We ran HSE06@PBE on the (001) surface of rutile GeO2 [P42/mnm] (7.2 Å film) and found that its ionization energy is 8.33 eV.
We ran PBEsol on GeHf5N8 [#6] and found that its calculated widest gap near the Fermi level is 1.324 eV and its calculated gap between filled and empty levels is 1.324 eV.
When InGa [Pm-3m] is calculated with r²SCAN (remark: doubtful), the density of states within about 0.4 eV of the Fermi level is 0.463 states/eV per atom.
When a neutral V_Mg center (site 2 of 2) in Mg2GeHfO6 [#146] (40-atom supercell) is calculated with LDA, the net spin moment of the cell is 2 μB and the largest spin moment on one atom is 0.247 μB.